Calculated properties

Q: What does rev-vdW-DF2 give for carbon adatom on CHC-precovered rhodium (111) (4.0 × 10¹⁴ CHC per cm²) (cell cross-section 1.01 nm^2) (remark: the surface itself rearranges; the layer rearranges into a lower form than its reference)?
A: The minimum bond length from adsorbed-species carbon to surface rhodium is 1.87 Å.